Simulation summary

At the GGA-PBEsol level, LiZrPd2 [P6_3/mmc] shows a calculated bandgap of 0.00 eV. According to HSE06@PBE, an isolated sheet of SnS2 has a calculated bandgap of 2.43 eV. At the HSE level, Si6Sn5 [C2/c] shows a calculated bandgap of 0.00 eV. At the HSE12s level, Sc5Zn4Al [P4/mmm] shows a calculated bandgap of 0.00 eV. At the HSE level, EuCo4P3 [P4/mmm] (+1% biaxial strain in the (001) plane) shows a calculated bandgap of 0.00 eV. According to HSE, ordered Sr0.5Ca0.5O2 [C2/m] has a calculated bandgap of 4.30 eV. According to BLYP, Pd2BiTe [P-6m2] (uniaxially strained by +2.4% along [1-100], zero transverse strain) has a calculated bandgap of 0.00 eV. At the TASK level, C7H10O5 [P1] (at 1 GPa) shows a calculated bandgap of 5.85 eV. According to r²SCAN-L, BaCu2Ga2 [P4/nmm] has a calculated bandgap of 0.00 eV. Experimentally, unstrained IrSn2 (Fm-3m) has a band gap of 0 eV (a metal, no gap). According to HSE, IrSn2 [Fm-3m] (under biaxial strain of +1.6% in the (001) plane) has a calculated bandgap of 0.00 eV. According to HISS, IrSBr [Pmmn] has a calculated bandgap of 1.91 eV. According to rev-vdW-DF2, TiSn4S4Se6 [P3m1] (remark: doubtful: two programs disagree under rev-vdW-DF2) has a calculated bandgap of 0.21 eV. According to optPBE-vdW, C18H10Cl2N2O4 [P21/c] (at 6 GPa) has a calculated bandgap of 0.00 eV. According to HSE, Ca3Mo2O7 [I4/mmm] has a calculated bandgap of 0.00 eV. At the HSE level, RbMgCrCl6 [P312] (ferromagnetic (10-11) planes stacked antiferromagnetically) shows a calculated bandgap of 4.28 eV. At the optB86b-vdW level, CrW3C2N2 [P-6m2] shows a calculated bandgap of 0.00 eV.